DFT results

r²SCAN+rVV10 predicts that the band of the Ge-H stretch of GeH bonded to Ge and Si (one mode per cell) at the reacting site after the step GeH3* → GeH* + H2(g) (at the two atoms of one dimer (Ge-GeH3 and Ge-H)) on otherwise hydrogen-saturated 2×1 silicon (001) surface (2.4 nm² cell) (remark: the product may have lower forms) has a ν̃_harm of 1806 cm⁻¹, a 0→1 transition wavenumber (Morse oscillator estimate) of 1722 cm⁻¹ and a harmonic wavenumber with deuterium substituted for hydrogen of 1286 cm⁻¹.